[DFT-r2SCAN] tetragonal Hf-Nb-Re compound HfNb2Re3 (No. 123): interband imaginary permittivity ε″ at 0.5 eV = 33, interband imaginary permittivity ε″ at 0.75 eV = 13, interband imaginary permittivity ε″ at 1 eV = 21, interband imaginary permittivity ε″ at 1.25 eV = 28, interband imaginary permittivity ε″ at 1.5 eV = 25, interband imaginary permittivity ε″ at 2 eV = 28
[DFT-r2SCAN] orthorhombic Ta-W-Pd compound TaWPd6 (No. 25): interband imaginary permittivity ε″ at 0.5 eV = 43, interband imaginary permittivity ε″ at 0.75 eV = 30, interband imaginary permittivity ε″ at 1 eV = 26, interband imaginary permittivity ε″ at 1.25 eV = 28, interband imaginary permittivity ε″ at 1.5 eV = 33, interband imaginary permittivity ε″ at 2 eV = 29
[DFT-r2SCAN] hexagonal iron tetraboride (No. 194): interband imaginary permittivity ε″ at 3 eV = 8.7, interband imaginary permittivity ε″ at 5 eV = 9.4
[DFT-r2SCAN] orthorhombic Y-Ga-Al compound YGa4Al (No. 51): interband imaginary permittivity ε″ at 0.5 eV = 119, interband imaginary permittivity ε″ at 0.75 eV = 89, interband imaginary permittivity ε″ at 1 eV = 89, interband imaginary permittivity ε″ at 1.25 eV = 81, interband imaginary permittivity ε″ at 1.5 eV = 55, interband imaginary permittivity ε″ at 2 eV = 37
[DFT-r2SCAN] Ni2CuSn (Pmmn): interband imaginary permittivity ε″ at 3 eV = 9.5, interband imaginary permittivity ε″ at 5 eV = 8.4
[DFT-r2SCAN] trigonal Sr-Mg-Au-Ga compound Sr3Mg2Au4Ga2 (No. 164): interband imaginary permittivity ε″ at 3 eV = 3.2, interband imaginary permittivity ε″ at 5 eV = 4.9
[DFT-r2SCAN] monoclinic P1 Sc3 Te2 (No. 15): interband imaginary permittivity ε″ at 0.5 eV = 23, interband imaginary permittivity ε″ at 0.75 eV = 19, interband imaginary permittivity ε″ at 1 eV = 12, interband imaginary permittivity ε″ at 1.25 eV = 7.1, interband imaginary permittivity ε″ at 1.5 eV = 6.2, interband imaginary permittivity ε″ at 2 eV = 4.6
[DFT-r2SCAN] monoclinic Sr-Ni-Zn compound Sr2NiZn2 (No. 12): interband imaginary permittivity ε″ at 0.5 eV = 84, interband imaginary permittivity ε″ at 0.75 eV = 44, interband imaginary permittivity ε″ at 1 eV = 26, interband imaginary permittivity ε″ at 1.25 eV = 18, interband imaginary permittivity ε″ at 1.5 eV = 17, interband imaginary permittivity ε″ at 2 eV = 13
[DFT-r2SCAN] tetragonal Ba2MgAl3Ge4 (barium magnesium aluminum germanide) (No. 115): interband imaginary permittivity ε″ at 0.5 eV = 19, interband imaginary permittivity ε″ at 0.75 eV = 14, interband imaginary permittivity ε″ at 1 eV = 12, interband imaginary permittivity ε″ at 1.25 eV = 12, interband imaginary permittivity ε″ at 1.5 eV = 10, interband imaginary permittivity ε″ at 2 eV = 16
[DFT-r2SCAN] cubic Ni-Zn-Ga compound Ni2ZnGa (No. 225): interband imaginary permittivity ε″ at 0.5 eV = 11, interband imaginary permittivity ε″ at 0.75 eV = 4.9, interband imaginary permittivity ε″ at 1 eV = 6.2, interband imaginary permittivity ε″ at 1.25 eV = 8.5, interband imaginary permittivity ε″ at 1.5 eV = 11, interband imaginary permittivity ε″ at 2 eV = 9.3
[DFT-r2SCAN] Ca3LaIn2 (Pmc21): interband imaginary permittivity ε″ at 0.5 eV = 45, interband imaginary permittivity ε″ at 0.75 eV = 34, interband imaginary permittivity ε″ at 1 eV = 35, interband imaginary permittivity ε″ at 1.25 eV = 29, interband imaginary permittivity ε″ at 1.5 eV = 23, interband imaginary permittivity ε″ at 2 eV = 15
[DFT-r2SCAN] orthorhombic Pd-Cu-Ga compound Pd3CuGa2 (No. 72): interband imaginary permittivity ε″ at 3 eV = 11, interband imaginary permittivity ε″ at 5 eV = 7.0